TaIrGe in P6̄m2, #187 was studied in DFT-r2SCAN, where its bulk resistivity × MFP, c direction equals 26.19 10⁻¹⁶ Ω m².
AgNiP in P4/nmm, #129 (constrained to the MgNiP lattice) was studied in DFT-r2SCAN, where its bulk resistivity × MFP, c direction equals 10.76 10⁻¹⁶ Ω m².
YAgAs in P6₃/mmc, #194 was studied in DFT-r2SCAN, where its bulk resistivity × MFP, c direction equals 11.24 10⁻¹⁶ Ω m².
PtZnSi in P4/nmm, #129 was studied in DFT-PBEsol, where its bulk resistivity × MFP, c direction equals 12.83 10⁻¹⁶ Ω m².
Within DFT-r2SCAN, SrNb₂Si₂C in P4/mmm, #123 is found to have a bulk resistivity × MFP, c direction of 48.16 10⁻¹⁶ Ω m².
Sc₃Pd₂Zn in P4/mmm, #123 was studied in DFT-PBEsol, where its bulk resistivity × MFP, c direction equals 21.04 10⁻¹⁶ Ω m², its ν_VRH equals 0.315, its polycrystalline longitudinal sound velocity equals 5.067 km/s, its S-wave velocity of the polycrystalline material equals 2.633 km/s and its θ_D from the mean sound velocity equals 337.3 K.
Within DFT-r2SCAN, SrTiPd2Al in I-4m2 is found to have a bulk resistivity × MFP, c direction of 26.56 10⁻¹⁶ Ω m².
IrNiSn4 in P4/mmm (on the lattice of CoNiSn4) was studied in DFT-r2SCAN, where its bulk resistivity × MFP, c direction equals 21.72 10⁻¹⁶ Ω m².
Nb₄WMo in P3̄m1, #164 was studied in DFT-r2SCAN, where its bulk resistivity × MFP, c direction equals 6.063 10⁻¹⁶ Ω m².
Within DFT-PBEsol, ZnLaRu₂Ge₂ in P4mm, #99 (constrained to the MgLaRu₂Ge₂ lattice) is found to have a bulk resistivity × MFP, c direction of 30.74 10⁻¹⁶ Ω m².
HfGeAs in P4/nmm, #129 was studied in DFT-r2SCAN, where its bulk resistivity × MFP, c direction equals 46.92 10⁻¹⁶ Ω m².
SrGa2Ge2 in P-3m1 was studied in DFT-PBEsol, where its bulk resistivity × MFP, c direction equals 59.41 10⁻¹⁶ Ω m².